{"compound": "orthorhombic VMo2TaS8", "space_group": "Imm2, orthorhombic", "system": "neutral Ta antisite on the Mo site, calculated in a cell of 24 atoms", "method": "r2SCAN+D3(BJ)", "density of states within about 0.4 eV of the Fermi level [states/eV per atom]": 0.258, "spin polarisation near the Fermi level [%]": -17.29, "net spin moment of the cell [μB]": 3.879, "largest spin moment on one atom [μB]": 1.258}